Simulation summary

tetragonal indium silver telluride (InAgTe2) (No. 113), +4.5% (100) biaxial strain / r²SCAN (remark: doubtful) / density of states within about 0.2 eV of the Fermi level: 0.199 states/eV per atom
fcc palladium / DFT-LDA / density of states within about 0.2 eV of the Fermi level: 2.065 states/eV per atom / mean Fermi velocity: 3.083 10⁵ m/s / shear modulus (Hill average): 56.55 GPa / Young's modulus (Hill average): 156.7 GPa / elastic constant C11: 273.0 GPa / elastic constant C12: 205.5 GPa [measured: shear modulus = 44.1 GPa (polycrystal, 293 K), Young's modulus = 115 GPa (fcc, 293 K, static), C11 = 227 GPa (fcc, 300 K), C12 = 176 GPa (fcc, 298 K)]
TmLi2In (Fm-3m) / GGA-PBEsol / density of states within about 0.2 eV of the Fermi level: 2.491 states/eV per atom / mean Fermi velocity: 0.913 10⁵ m/s / spin polarisation near the Fermi level: -84.75 % / largest spin moment on one atom: 1.356 μB
tetragonal elemental silicon (Si) (No. 139), relaxed from Immm / r²SCAN / density of states within about 0.2 eV of the Fermi level: 0.371 states/eV per atom / mean Fermi velocity: 18.58 10⁵ m/s / energy relative to the diamond structure: 674.2 meV/atom
tetragonal intermetallic CuIn4 (No. 139) / GGA-PBEsol / density of states within about 0.2 eV of the Fermi level: 0.405 states/eV per atom
tetragonal lead tin cadmium selenide (PbSnCdSe3) (No. 107), under 8 GPa / r²SCAN / density of states within about 0.2 eV of the Fermi level: 0.074 states/eV per atom
rhombohedral CoIrGe2Si2 (No. 166) / GGA-PBEsol / density of states within about 0.2 eV of the Fermi level: 0.378 states/eV per atom
Fe2PtNi (Pmm2), -1% biaxial strain in the (010) plane / GGA-PBEsol / density of states within about 0.2 eV of the Fermi level: 0.872 states/eV per atom / mean Fermi velocity: 3.039 10⁵ m/s / spin polarisation near the Fermi level: -45.95 % / largest spin moment on one atom: 2.641 μB / energy relative to the unstrained cell: 3.638 meV/atom / mean in-plane stress, positive in tension: -4.629 GPa
tetragonal intermetallic AuBi3 (No. 123) / optB88-vdW / density of states within about 0.2 eV of the Fermi level: 0.474 states/eV per atom
hexagonal Ni6BSi2 (No. 189) / GGA-PBE / density of states within about 0.2 eV of the Fermi level: 0.458 states/eV per atom
rhombohedral titanium iron oxide (TiFe3O6) (No. 146) / GGA-PBE / density of states within about 0.2 eV of the Fermi level: 0.605 states/eV per atom / spin polarisation near the Fermi level: -61.38 % / largest spin moment on one atom: 3.595 μB
orthorhombic intermetallic CoCu (No. 59) / TPSS / density of states within about 0.2 eV of the Fermi level: 0.856 states/eV per atom / spin polarisation near the Fermi level: -60.58 % / largest spin moment on one atom: 1.524 μB
tetragonal cadmium tin selenide (CdSnSe2) (No. 99) / TPSS / density of states within about 0.2 eV of the Fermi level: 0.182 states/eV per atom / mean Fermi velocity: 4.415 10⁵ m/s
tetragonal strontium hafnium niobium oxide (Sr2HfNbO6) (No. 123) / r²SCAN+rVV10 / density of states within about 0.2 eV of the Fermi level: 0.249 states/eV per atom
trigonal praseodymium oxyselenide (Pr2O2Se) (No. 164) / GGA-PBEsol / density of states within about 0.2 eV of the Fermi level: 2.607 states/eV per atom / spin polarisation near the Fermi level: 100 % / largest spin moment on one atom: 1.825 μB
TiNbN2 (P-6m2) / r²SCAN / density of states within about 0.2 eV of the Fermi level: 0.589 states/eV per atom / mean Fermi velocity: 2.432 10⁵ m/s
orthorhombic intermetallic ZrTaMn (No. 74), (010) plane strained biaxially by -3%, remaining dimensions unchanged / GGA-PBEsol / density of states within about 0.2 eV of the Fermi level: 0.763 states/eV per atom
cubic platinum (Pt) (No. 225) / r²SCAN / density of states within about 0.2 eV of the Fermi level: 1.771 states/eV per atom / mean Fermi velocity: 4.294 10⁵ m/s / shear modulus (Hill average): 54.32 GPa / Young's modulus (Hill average): 152.8 GPa / elastic constant C11: 333.6 GPa / elastic constant C12: 242.1 GPa [measured: shear modulus = 60.9 GPa (annealed), Young's modulus = 172 GPa (in tension), C11 = 346.7 GPa (cubic, single crystal), C12 = 250.7 GPa (cubic, single crystal)]
monoclinic ordered Hf0.25Zr0.75Si (No. 6), in the unit cell of HfTi3Si4 / GGA-PBE / density of states within about 0.2 eV of the Fermi level: 0.216 states/eV per atom
trigonal yttrium lead germanide (YPb2Ge2) (No. 164) / r²SCAN / density of states within about 0.2 eV of the Fermi level: 0.340 states/eV per atom
L12 LuAl3, +2% (001) biaxial strain / r²SCAN / density of states within about 0.2 eV of the Fermi level: 0.329 states/eV per atom / energy relative to the unstrained cell: 8.337 meV/atom / mean in-plane stress, positive in tension: 3.580 GPa
zirconium tungsten titanium selenide (Zr2WTiSe8), 2D slab / GGA-PBE (remark: doubtful) / density of states within about 0.2 eV of the Fermi level: 0.484 states/eV per atom
trigonal TaWSSe3 (No. 156), uniaxial strain ε = -2% along [11-20] / DFT-LDA / density of states within about 0.2 eV of the Fermi level: 0.451 states/eV per atom
tetragonal dizirconium silicide (Zr2Si) (No. 140) / DFT-LDA / density of states within about 0.2 eV of the Fermi level: 0.537 states/eV per atom